Simulation summary

Zr3Rh in P4/mmm, No. 123 by r2SCAN → CIELAB lightness L* 83, redness (a*) -1, b* value 8, CIE 1976 a,b chroma 8
LaPdAl in Pbcm, No. 57 by r2SCAN → CIELAB lightness L* 80, redness (a*) 0.00, b* value 7, CIE 1976 a,b chroma 7
TiNi5Al2 in I4/mmm, No. 139 by r2SCAN → CIELAB lightness L* 83, redness (a*) 4, b* value 2, CIE 1976 a,b chroma 5
La2MgAl7 in P-4m2, No. 115 by r2SCAN → CIELAB lightness L* 81, redness (a*) 1, b* value -3, CIE 1976 a,b chroma 3
Sc3ZrPd4 in R-3m, No. 166 by r2SCAN → CIELAB lightness L* 72, redness (a*) 9, b* value 29, CIE 1976 a,b chroma 30
Zr2NbPt in P4/mmm, No. 123 by r2SCAN → CIELAB lightness L* 83, redness (a*) -1, b* value 6, CIE 1976 a,b chroma 6
SrSc4Ag5 in P4/mmm, No. 123 by r2SCAN → CIELAB lightness L* 70, redness (a*) 5, b* value 4, CIE 1976 a,b chroma 6
HfZr2IrAu2Al3 in Amm2, No. 38 by r2SCAN → CIELAB lightness L* 75, redness (a*) 0.00, b* value 2, CIE 1976 a,b chroma 2